PET-OMat-S (machine-learned potential) predicts that Ti5VRhNi in Pmm2 has a formation enthalpy of -0.30 eV per atom.
DFT-PBEsol predicts that Mn2AlGa in P4/mmm has a formation enthalpy of -0.20 eV per atom.
PET-OMAD-S (machine-learned potential) predicts that Na4Ga3Ge in Pmm2 has a formation enthalpy of -0.04 eV per atom.
hybrid DFT (HSE06) predicts that HgGeH6 in Fm-3m (remark: doubtful: it includes the strain energy of another functional's geometry) has a formation enthalpy of 0.44 eV per atom.
r²SCAN+SOC gives Zr2Ti2Zn in Cmmm (remark: doubtful: it includes the strain energy of another functional's geometry) a formation enthalpy of -0.05 eV per atom.
SCAN gives HfZr2N in Immm (remark: doubtful: it includes the strain energy of another functional's geometry) a formation enthalpy of -1.05 eV per atom.
N12 gives Ba2Ru4As3P in Amm2 a formation enthalpy of -0.77 eV per atom.
rev-vdW-DF2 predicts that CdI2-type SiS2 in P-3m1 has a formation enthalpy of -0.69 eV per atom. As measured, SiS2 (Ibam) has a formation enthalpy of -250.6 kJ/mol (298 K).
vdW-DF-cx gives WIr2Ga in P4/mmm a formation enthalpy of -0.36 eV per atom.
PET-OMat-S (machine-learned potential) predicts that Ir7Pt in Fmm2 has a formation enthalpy of 0.11 eV per atom.
DFT (r2SCAN) predicts that InAl3P2As2 in Cmm2 has a formation enthalpy of -0.60 eV per atom.
DFT-PBEsol predicts that NiAg6 in I4/mmm has a formation enthalpy of 0.08 eV per atom.
DFT (LDA) gives YWO4 in Cmmm a formation enthalpy of -2.98 eV per atom.
DFT (r2SCAN) gives Zr4VGe3 in I4/mcm a formation enthalpy of -0.77 eV per atom.
DFT-PBEsol predicts that Li7Au2 in P-31m has a formation enthalpy of -0.25 eV per atom.
PET-OMAD-S (machine-learned potential) gives TiPd2Al in P63/mmc a formation enthalpy of -0.71 eV per atom.
MACE-MPA-0 (machine-learned potential) predicts that Ti2ReIr2CoAl2 in P-4m2 has a formation enthalpy of -0.74 eV per atom.
rVV10 predicts that C9H3Br2NO2S in C2/c has a formation enthalpy of -0.14 eV per atom.
DFT (LDA) predicts that Zr5Au3 in P4/mmm has a formation enthalpy of -0.48 eV per atom.
optB88-vdW predicts that TaCoNi in Cmcm has a formation enthalpy of -0.30 eV per atom.
LDA+SOC gives HgCd2SSe2 in Imm2 (remark: doubtful: it includes the strain energy of another functional's geometry) a formation enthalpy of -0.44 eV per atom.
LAK predicts that LuMn2B6 in Immm (remark: doubtful: it includes the strain energy of another functional's geometry) has a formation enthalpy of -0.39 eV per atom.
MACE-MPA-0 (machine-learned potential) predicts that MnFePtPd in Imm2 has a formation enthalpy of -0.19 eV per atom.
r²SCAN+rVV10 predicts that TaNbPd6 in P-6m2 has a formation enthalpy of -0.44 eV per atom.